DFT results

GeTi (Pnma) / the RPA on formation and cohesion (on r2SCAN's orbitals) / cohesive energy by the RPA 4.82 eV per atom
CsLiZn3O4 (Cm), (40-1) surface / r2SCAN (remark: may be polar) / surface energy 0.51 J/m²
Co<sub>23</sub>Zr<sub>6</sub> (Fm-3m) / PBEsol+DMFT at 600 K with a fixed double counting / magnetic ions' share of the states at the poorer edge of the gap by DMFT, taken as 0 if there is no gap or a wide band sets it 0.00 % / mean lasting moment of the Co atoms by DMFT 0.54 μB
(001) Cu<sub>2</sub>GeMgTe<sub>4</sub> surface (I-42m) / r2SCAN / ionization energy 4.90 eV
DyInMg (P-62m) / r2SCAN / volume 25.1 Å³ per atom
SbSc<sub>5</sub>Se<sub>4</sub> (R-3m) / r2SCAN+rVV10 / bulk modulus 84 GPa
Sc<sub>3</sub>Tc (P6<sub>3</sub>/mmc) / the RPA on formation and cohesion (on r2SCAN's orbitals) / cohesive energy by the RPA 4.73 eV per atom / formation energy by the RPA -0.042 eV per atom
HoTi2Ga4 (I4/mmm) / r2SCAN (remark: 4f moments left out) / magnetic moment 0.00 μB per atom
CoNi<sub>2</sub>O<sub>8</sub>P<sub>2</sub> (P2<sub>1</sub>) / a learned potential, at 300 K with vibrations, on a structure that the potential relaxed and DFT didn't / volume at 300 K with vibrations by a learned potential 10.79 Å³ per atom
(01-12) BaGdGe<sub>2</sub>Zn<sub>2</sub> surface (P-3m1) / r2SCAN / work function 3.15 eV
Al<sub>4</sub>C<sub>2</sub>SSe (I-4) / HSE06 / calculated band gap 2.28 eV
antiperovskite InNSc<sub>3</sub> (Pm-3m), compare: mixture / LDA / calculated band gap in LDA 0.00 eV
pyrite-type osmium(IV) sulfide (Pa-3) / r2SCAN / calculated least direct gap 0.43 eV
BeSb<sub>2</sub>Sn (I-42d) / r2SCAN+rVV10 / volume 27.8 Å³ per atom
Cl<sub>2</sub>Co<sub>4</sub>O<sub>12</sub>SrTe<sub>4</sub> (C2/c) / r2SCAN+U+rVV10 / shear modulus 21 GPa / Young's modulus 54 GPa
telluronevskite (Bi<sub>3</sub>Se<sub>2</sub>Te) / rev-vdW-DF2 / magnetic moment 0.00 μB per atom